DFT results

Compound; Space group; System; Theory; Remark; Result; experimental value
Co1 Pd1 Pt2; P4/mmm; at the lattice parameters of CoPt2Ni; r2SCAN meta-GGA; -; magnetic moment 0.79 μB per atom; -
Al1 Ga1 N4 Sc2; P4mm; -; DFT (PBEsol); -; frequency of the lowest Γ-point optical mode (negative values denote imaginary frequencies) 68.60 cm⁻¹; -
Cd2Hg2Te3S; P1; -3% uniaxial strain along [001], other dimensions held; DFT (PBEsol); doubtful: it relaxed to a cell whose proportions differ from the given one's by over 8%; "strain energy 5.455 meV per atom; uniaxial stress (+ tensile, − compressive) -1.743 GPa"; -
Cd1 S1; R3m; [1-100] axis strained uniaxially by -1.5%; r2SCAN meta-GGA; -; me* 0.16 mₑ; unstrained Cd1 S1 (P63mc): electron mass = 0.2 m_e (300 K)
Cu1 O1 Y3; P4/mbm; -; r2SCAN+D3(BJ); -; atomic volume 20.1 A^3/atom; -
NiAgCu5; R3m; +2% biaxial strain in the (0001) plane; SevenNet-l3i5 (machine-learned potential); -; "strain energy 6.907 meV per atom; avg. in-plane stress (+ = tension) 4.246 GPa"; -
Ge1 Pt3 Si1 Ti1; P-6m2; -; SCAN; -; magnetic moment 0.11 μB per atom; -
SrN6; P21/m; -; revM11; -; "calculated lowest direct bandgap 10.35 eV; median optical excitation energy 12.68 eV"; -
Au3 Bi2 K1 Rb2; R-3m; -; WC; -; directionally averaged hole effective mass (harmonic mean) 0.401 mₑ; -
S4 Se4 Ta1 W3; Imm2; -; rVV10; -; B0 54 GPa; -
CaRhCoP2; I-4m2; +1.5% biaxial strain in the (100) plane, other dimensions held; DFT (PBEsol); -; magnetic moment 0.14 μB per atom; -
ordered Ba0.25Sr0.75O2; Pmm2; -; DFT (PBEsol); -; "absorption edge at α = 10 μm⁻¹ 5.424 eV; reflectance R at λ = 589 nm 8.639 %; refractive index n (λ = 589 nm) 1.833; extinction coefficient k at 589 nm 0.000; refractive index n (λ = 193 nm) 2.174; extinction coefficient k at 193 nm 0.314"; -
Cu2 Ni2 Zn1; R-3m; -; HSE06 hybrid DFT; -; "density of states within about 0.2 eV of the Fermi energy 0.366 states/eV per atom; spin polarisation in the vicinity of the Fermi level -43.02 %; largest atomic spin magnetic moment 0.956 μ_B"; -
HfVSn2S8; P3m1; spins alternating (10-10) planes; r2SCAN+D3(BJ); doubtful: it includes the strain energy of another functional's geometry; energy relative to the ferromagnetically initialized configuration 74.80 meV per V atom; -
Ag1 La1 Se3 Sr1; C2/m; +0.75% isotropic strain within the (010) plane; DFT (PBEsol); -; atomic volume 27.2 A^3/atom; -
PbCd2ZnSe4; Cm; +1.6% biaxial strain in the (010) plane, other dimensions held; HSE06 hybrid DFT; -; "average distance from each atom to its closest neighbor 2.616 Å; minimum distance from Se to its nearest neighbors 2.487 Å; longest center-to-vertex distance in the Se coordination polyhedron 2.877 Å"; -